Crystal, Symmetry, System, Functional, Remark, Result, measured
Mn-Rh compound Mn₃Rh, Pm3̄m, -, PBEsol, -, cell length a 3.552 angstrom; mass per unit volume 9.920 g cm⁻³; average nearest-neighbour interatomic distance 2.512 angstrom; min. Mn–1NN distance 2.512 angstrom; longest Mn–X distance (X = first-shell neighbor) 2.512 angstrom, -
strontium palladium copper germanide SrPdCuGe₂, I4̄m2, at p = 16 GPa, r²SCAN, -, cell length a 4.129 angstrom; c lattice constant 9.829 angstrom; mass per unit volume 7.983 g cm⁻³; average nearest-neighbour interatomic distance 2.562 angstrom; min. Cu–1NN distance 2.415 angstrom; longest Cu–X distance (X = first-shell neighbor) 2.415 angstrom, -
Hf₃Se₄Te₂, C2/m, "biaxial ε∥ = -3%, (100) plane", r²SCAN+D3(BJ), -, cell length a 15.15 angstrom; unit cell dimension b 3.716 angstrom; c lattice constant 8.881 angstrom; mass per unit volume 7.653 g cm⁻³; average nearest-neighbour interatomic distance 2.695 angstrom; min. Se–1NN distance 2.643 angstrom, -
Y2VAsO8, I-4m2, -, r²SCAN, -, cell length a 7.098 angstrom; c lattice constant 6.292 angstrom; mass per unit volume 4.522 g cm⁻³; average nearest-neighbour interatomic distance 1.798 angstrom; average distance between Y and its 8 nearest neighbours 2.364 angstrom, -
barium iron tantalate, Fm3̄m, -, r²SCAN, not the ground state, cell length a 8.116 angstrom; mass per unit volume 7.546 g cm⁻³; average nearest-neighbour interatomic distance 2.179 angstrom, -
copper titanium telluride Cu₄TiTe₄, I4̄2m, at p = 2 GPa, r²SCAN, -, cell length a 5.887 angstrom; c lattice constant 11.95 angstrom; mass per unit volume 6.514 g cm⁻³; average nearest-neighbour interatomic distance 2.551 angstrom; min. Cu–1NN distance 2.530 angstrom; longest Cu–X distance (X = first-shell neighbor) 2.825 angstrom, -
V-Ru-Pd compound V₆RuPd, Pm3̄, -, r²SCAN, -, cell length a 4.761 angstrom; mass per unit volume 7.898 g cm⁻³; average nearest-neighbour interatomic distance 2.430 angstrom, -
potassium lithium titanium sulfide KLi₃TiS₄, P4̄3m, -, HSE06, -, cell length a 6.112 angstrom; mass per unit volume 1.717 g cm⁻³; average nearest-neighbour interatomic distance 2.426 angstrom, -
potassium iridium sulfide KIrS₂, R3̄m, -, r²SCAN, -, cell length a 3.708 angstrom; c lattice constant 20.12 angstrom; mass per unit volume 6.145 g cm⁻³; average nearest-neighbour interatomic distance 2.585 angstrom, -
In₃GaTeS₃, Pm, "biaxial ε∥ = +1%, (001) plane", r²SCAN, -, cell length a 4.946 angstrom; unit cell dimension b 4.043 angstrom; c lattice constant 10.65 angstrom; mass per unit volume 4.977 g cm⁻³; average nearest-neighbour interatomic distance 2.514 angstrom; min. Ga–1NN distance 2.326 angstrom, -
NaLiZrSe3, C2/m, -1.6% biaxial strain in the (001) plane, HSE06, -, cell length a 6.750 angstrom; unit cell dimension b 11.49 angstrom; c lattice constant 7.115 angstrom; mass per unit volume 4.524 g cm⁻³; average nearest-neighbour interatomic distance 2.724 angstrom; min. Se–1NN distance 2.675 angstrom, -
scandium indium fluoride Sc₂InF₇, Cmmm, -, r²SCAN, -, cell length a 6.534 angstrom; unit cell dimension b 10.77 angstrom; c lattice constant 4.063 angstrom; mass per unit volume 3.923 g cm⁻³; average nearest-neighbour interatomic distance 2.139 angstrom; average distance between Sc and its 7 nearest neighbours 2.081 angstrom, -
rubidium hexafluorobromate, R3̄m, -, HSE06, -, cell length a 7.900 angstrom; c lattice constant 7.802 angstrom; mass per unit volume 3.300 g cm⁻³; average nearest-neighbour interatomic distance 2.011 angstrom; min. F–1NN distance 1.860 angstrom; longest F–X distance (X = first-shell neighbor) 1.860 angstrom, -
IrO2, P42/mnm, -2.4% biaxial strain in the (110) plane, r²SCAN, -, cell length a 4.466 angstrom; c lattice constant 3.086 angstrom; mass per unit volume 12.11 g cm⁻³; average nearest-neighbour interatomic distance 1.934 angstrom; min. Ir–1NN distance 1.905 angstrom; longest Ir–X distance (X = first-shell neighbor) 1.984 angstrom, "unstrained IrO2 (rutile, P42/mnm): a = 4.49, c = 3.14 Å; unstrained IrO2 (tetragonal, P42/mnm): density = 11.7 g/cm³ (298 K)"
Au2CrO2, P-3m1, +1% biaxial strain in the (0001) plane, r²SCAN, -, cell length a 2.956 angstrom; c lattice constant 8.756 angstrom; mass per unit volume 11.98 g cm⁻³; average nearest-neighbour interatomic distance 2.084 angstrom; min. O–1NN distance 1.968 angstrom; longest O–X distance (X = first-shell neighbor) 1.968 angstrom, -
CoPSe, Pmn21, -, r²SCAN, -, cell length a 3.477 angstrom; unit cell dimension b 4.606 angstrom; c lattice constant 5.568 angstrom; mass per unit volume 6.289 g cm⁻³; average nearest-neighbour interatomic distance 2.270 angstrom, "CoPSe (pyrite type, high-pressure modification, Pa-3): density = 6.29 g/cm³ (298 K, X-ray density)"